DFT results

* Ti2AgAu3 (space group Imma): OFR2 (remark: doubtful: it includes the strain energy of another functional's geometry) formation energy referenced to the P4/nmm phases of TiAg2 and TiAu2 -54.28 meV atom⁻¹